* Mg2BrCl3 in R-3m, Br on Cl's site: r2SCAN+rVV10 with HSE06 band edges luminescence band width at 300 K for capture of an electron by the defect with charge +1 0.60 eV